Simulation summary

GGA-PBEsol run on monoclinic Ga5PAs4 [Cm, #8], Se(As) center (site 1 of 2), on 1 of 12 sublattice sites (remark: doubtful) finished: substitutional energy = 0.41 eV
PBE+D3(BJ) run on rhombohedral Ge3Si3N8 [R3, #146], In(Si) center, on 1 of 6 sublattice sites (remark: doubtful: it includes the strain energy of another functional's geometry) finished: substitutional energy = 4.16 eV
r²SCAN run on orthorhombic AgNO2 [Imm2, #44], C(N) center, on 1 of 8 sublattice sites (remark: doubtful: it includes the strain energy of another functional's geometry) finished: substitutional energy = -1.41 eV
r²SCAN run on tetragonal MoWO6 [P4mm, #99], Nb(Mo) center, on 1 of 4 sublattice sites (remark: doubtful: it includes the strain energy of another functional's geometry) finished: substitutional energy = -0.84 eV
r²SCAN run on monoclinic Al3Ag [C2/m, #12], In(Ag) center, on 1 of 9 sublattice sites (remark: doubtful: it includes the strain energy of another functional's geometry) finished: substitutional energy = 0.70 eV
GGA-PBEsol run on orthorhombic GeSi3 [Pmma, #51], Ga(Si) center (site 3 of 3), on 1 of 24 sublattice sites finished: substitutional energy = 0.58 eV
MACE-MPA-0 (machine-learned potential) run on rhombohedral In3Au2Sb [R3m, #160], Zn(Au) center (next to 5 In and 3 Sb), on 1 of 8 sublattice sites finished: substitutional energy = 0.61 eV
r²SCAN run on monoclinic Ti8Si7Ge [C2/m, #12], Ga(Si) center (site 2 of 5), on 1 of 14 sublattice sites (remark: doubtful: it includes the strain energy of another functional's geometry) finished: substitutional energy = 0.05 eV
r²SCAN run on tetragonal Al3As2Sb [I-4m2, #119], Ge(Sb) center, on 1 of 5 sublattice sites (remark: doubtful: it includes the strain energy of another functional's geometry) finished: substitutional energy = 1.07 eV
GGA-PBE run on WC-type NbN, O(N) center, on 1 of 18 sublattice sites (remark: doubtful: it includes the strain energy of another functional's geometry) finished: substitutional energy = -0.96 eV
r²SCAN run on M'-YTaO4 [P2/c], Cl substituting for O (4-fold site), 1 in 16 (remark: doubtful: it includes the strain energy of another functional's geometry) finished: substitutional energy = 5.60 eV
DFT-LDA run on trigonal MoTiS2Te2 [P3m1, #156], In(Ti) center, on 1 of 4 sublattice sites (remark: doubtful: it includes the strain energy of another functional's geometry) finished: substitutional energy = 3.05 eV
GGA-PBEsol run on monoclinic Cd5MgSe5Te [Cm, #8], Sb(Cd) center (site 2 of 5), on 1 of 15 sublattice sites (remark: doubtful) finished: substitutional energy = 2.31 eV
MACE-MPA-0 (machine-learned potential) run on rhombohedral InBNSb [R3m, #160], C(N) center, on 1 of 7 sublattice sites finished: substitutional energy = 1.37 eV
GGA-PBEsol run on D019 Cd3Mg, Li(Cd) center, on 1 of 18 sublattice sites (remark: doubtful) finished: substitutional energy = -0.50 eV
r²SCAN run on hexagonal AlInO3 [P6_3/mmc, #194], P(O) center (4-fold site), on 1 of 18 sublattice sites finished: substitutional energy = 7.76 eV
GGA-PBE run on rhombohedral Zn2Ag3 [R-3m, #166], Hg(Zn) center, on 1 of 14 sublattice sites finished: substitutional energy = 0.29 eV
r²SCAN run on hexagonal CuAuYLaO4 [P-6m2, #187], Mn(Cu) center, on 1 of 6 sublattice sites finished: substitutional energy = -0.45 eV
PET-OMat-S (machine-learned potential) run on trigonal Ag5Au [P-3m1, #164], Li(Ag) center (site 2 of 3), on 1 of 20 sublattice sites finished: substitutional energy = -0.61 eV
MACE-MPA-0+D3(BJ) (machine-learned potential) run on orthorhombic GaIn7As8 [Pmm2, #25], Se(As) center (site 5 of 6), on 1 of 16 sublattice sites finished: substitutional energy = -0.15 eV
AM05 run on SiGe [Imm2], Sn substituting for Ge, 1 in 16 (remark: doubtful: it includes the strain energy of another functional's geometry) finished: substitutional energy = 0.34 eV
PBE+D3(BJ) run on trigonal Se [P3_121, #152], Si(Se) center, on 1 of 27 sublattice sites finished: substitutional energy = 0.39 eV
SevenNet-0 (machine-learned potential) run on In3NAsSb [P3m1], Se substituting for As, 1 in 4 finished: substitutional energy = -0.77 eV
RPBE run on tetragonal Ti2PbSrO6 [I4mm, #107], Nb(Ti) center, on 1 of 6 sublattice sites (remark: doubtful: it includes the strain energy of another functional's geometry) finished: substitutional energy = 1.62 eV